First-principles data

* hydroxylated monoclinic HfO2(-111), with 2.3 terminal OH and 2.3 bridging OH per nm², band of the bend of CH bonded to two C and Ru (mixed with the C-C stretch of CH bonded to two C and Ru; the 4th highest in wavenumber of 6 such; 2 modes per cell) at the reacting site after the step O-H* + RuCp2 → O-Ru(C5H5)* + CpH, 1.3 nm² cell: DFT (PBEsol) (remark: not checked against measurements; the product may have lower forms; rough, from few k-points) infrared intensity per cell, sum of the two in-plane polarizations 56 km/mol